According to r2SCAN+rVV10, Al3SbTe3 (R3m) has an E_form of -0.4 eV per atom.

According to r2SCAN, interstitial He in ScCu4As2 (P42/mnm) (remark: in a cell of 28 atoms) has a binding energy of a single interstitial He atom of -2.19 eV and a relaxation volume Ω_rel of an interstitial helium atom of 11.1 Å³.